Computed values

1. Σ19 (331)[1-10] symmetric tilt grain boundary in fcc Rh: GGA-PBEsol (remark: not checked against measurements) work of separation (W_sep) 4.15 J/m²